r2SCAN meta-GGA run on Hg2Pb5S4Se3 [#160] finished: hole mass (harmonic mean over directions) = 0.639 m_e
N12 run on LiAgIn2Se3Te [#1] finished: hole mass (harmonic mean over directions) = 0.310 m_e
r2SCAN meta-GGA run on K2CuBi [#63] finished: hole mass (harmonic mean over directions) = 1.290 m_e
r2SCAN+D4 run on Ga3TeSe2 [#8] finished: hole mass (harmonic mean over directions) = 0.315 m_e
r2SCAN meta-GGA run on Na2CaPbBr6 [R3] (remark: doubtful) finished: hole mass (harmonic mean over directions) = 2.312 m_e
MVS run on YLuNi2Sb2 [#115], (1,1) superlattice finished: hole mass (harmonic mean over directions) = 0.251 m_e
LDA (VWN) run on Li2CaOSe [P4/mmm] finished: hole mass (harmonic mean over directions) = 0.667 m_e
DFT (PBEsol) run on LiZrIrGe [#216] finished: hole mass (harmonic mean over directions) = 0.644 m_e, shear modulus (Hill average) = 75.10 GPa, Young's modulus (Hill average) = 195.2 GPa, elastic constant C11 = 222.7 GPa, elastic constant C12 = 131.7 GPa
HLE16 run on K2ZrH6 [#189] finished: hole mass (harmonic mean over directions) = 2.924 m_e
r2SCAN meta-GGA run on Sr2ZnCdO2Te2 [Cm] finished: hole mass (harmonic mean over directions) = 0.414 m_e, highest zone-centre vibration of the computed cell = 496.6 cm⁻¹, energy of mixing from SrZnOTe and SrCdOTe in the Cmc21 structure = -6.752 meV/atom
TM run on CsLiCdSe2 [I-4m2] finished: hole mass (harmonic mean over directions) = 0.591 m_e
GLLB-SC run on ZrSnPtS6 [#156] finished: hole mass (harmonic mean over directions) = 1.688 m_e
r2SCAN+SOC run on Fr2CdH4 [I4/mmm] (remark: doubtful) finished: hole mass (harmonic mean over directions) = 1.358 m_e
AM05 run on MgAl2GeN4 [#82] (remark: doubtful) finished: hole mass (harmonic mean over directions) = 1.469 m_e
r2SCAN meta-GGA run on KAu2PSe4 [#23] finished: hole mass (harmonic mean over directions) = 0.576 m_e
TM run on ordered Mg0.5Hg0.5O [#166] finished: hole mass (harmonic mean over directions) = 1.303 m_e
DFT (PBEsol) run on CsPdO6Cl [#149] (remark: doubtful: two programs disagree under PBEsol) finished: hole mass (harmonic mean over directions) = 4.626 m_e
DFT (PBEsol) run on ZrGe2N4 [#160] (remark: doubtful) finished: hole mass (harmonic mean over directions) = 1.204 m_e
HSE06+D3(BJ) run on La2ScSbTe6 [#8] (remark: doubtful) finished: hole mass (harmonic mean over directions) = 0.534 m_e
GLLB-SC run on magnesite (MgCO3) [R-3c] finished: hole mass (harmonic mean over directions) = 3.451 m_e
r2SCAN meta-GGA run on Ca3ZnO4 [#6] (remark: doubtful) finished: hole mass (harmonic mean over directions) = 1.641 m_e
DFT (PBEsol) run on SrPbSe2 [R-3m] finished: hole mass (harmonic mean over directions) = 0.319 m_e, shear modulus (Hill average) = 27.73 GPa, Young's modulus (Hill average) = 70.07 GPa, elastic constant C11 = 83.02 GPa, elastic constant C12 = 25.14 GPa
MVS run on NaMgBN2 [#119] finished: hole mass (harmonic mean over directions) = 1.531 m_e
DFT-LDA run on TlSbF6 [C2/m] finished: hole mass (harmonic mean over directions) = 2.042 m_e
GLLB-SC run on cubic antiperovskite K3OBr (remark: doubtful) finished: hole mass (harmonic mean over directions) = 1.849 m_e
GAM run on InGaAl4P2Sb4 [Cm] finished: hole mass (harmonic mean over directions) = 0.143 m_e, shear modulus (Hill average) = 33.27 GPa, Young's modulus (Hill average) = 81.74 GPa, highest zone-centre vibration of the computed cell = 411.0 cm⁻¹, energy of mixing from GaAl2PSb2 and InAl2PSb2 in the Imm2 structure = 1.405 meV/atom, Poisson's ratio (Hill average) = 0.228
r2SCAN meta-GGA run on K2Na2SnO4 [#12] (remark: doubtful) finished: hole mass (harmonic mean over directions) = 1.620 m_e
r2SCAN meta-GGA run on Mg2CdZnS4 [#160] finished: hole mass (harmonic mean over directions) = 1.186 m_e
r2SCAN meta-GGA run on Ag3As11 [#8] finished: hole mass (harmonic mean over directions) = 0.419 m_e
r2SCAN meta-GGA run on CsMgAs [#12] finished: hole mass (harmonic mean over directions) = 0.429 m_e
DFT (PBEsol) run on SrLa2HfO6 [#146] finished: hole mass (harmonic mean over directions) = 2.068 m_e, shear modulus (Hill average) = 48.22 GPa, Young's modulus (Hill average) = 126.4 GPa, elastic constant C11 = 225.4 GPa, elastic constant C12 = 121.8 GPa
TM run on Li2BeSiSe4 [#82] finished: hole mass (harmonic mean over directions) = 0.485 m_e